Computed values

formula & space group & system & theory & remark & result \\
\hline
orthorhombic perovskite KNbO$_{3}$ & - & - & DFT-LDA & - & calculated smallest direct gap 2.743 eV \\
ordered Sc$_{0.6}$In$_{0.2}$Al$_{0.2}$N & C2/m & - & DFT (PBE) & doubtful & effective mass of electrons 0.69 m0 \\
Ag3In4 & I4/mmm & - & DFT (r2SCAN) & - & D(E) averaged from about 0.2 eV below to about 0.2 eV above E$_{F}$ 0.334 states/eV per atom \\
cubic WO$_{3}$ & - & biaxial ε$_{∥}$ = +3%, (001) plane & LAK & without LO-TO splitting & highest phonon wavenumber at q = 0 (without LO–TO splitting) 574 cm⁻¹ \\